Computed values

C at the Σ13 (510)[001] STGB in fcc Cu, solute coverage of one atom per 0.98 nm² | PBEsol (remark: the same calculation in r2SCAN missed its lab check) | solute trapping energy at the most stable trap site relative to an interstitial site in bulk Cu, negative if trapped -0.98 eV
C at the Cu(001)/TiN(001) coincidence interface, Γ = 1/0.83 atoms/nm², 13:9 interface supercell, twisted by 33.7°, TiN lattice strained 1.5% and 1.5% | RPBE (remark: not checked against measurements; an idealized interface, with no sites tried inside the TiN) | solute trapping energy at the most stable trap site relative to an interstitial site in bulk Cu, negative if trapped -1.12 eV
O at the Cu(111)‖3C-SiC(111) coincidence interface, SiC being Si-terminated, preferred interstitial site, one solute in every 0.72 nm², 13:9 surface cells coincident, 13.9° twist, SiC lattice strained by -1.4% and -1.4% | r2SCAN (remark: not checked against measurements; an idealized interface, with no sites tried inside the SiC) | E_seg vs. interstitial solute in bulk Cu (E_seg < 0: segregation favored) -2.67 eV
interfacial C in the Cu(111)/bcc-Ta(110) coincidence-lattice supercell, A = 0.78 nm² per solute, coincidence lattice of 14:10 surface meshes, azimuthal rotation 10.2°, Ta strained by 3.1% and -2.7% | RPBE (remark: not checked against measurements; an idealized interface, with no sites tried inside the Ta) | solute trapping energy at the most stable trap site relative to an interstitial site in bulk Cu, negative if trapped -3.32 eV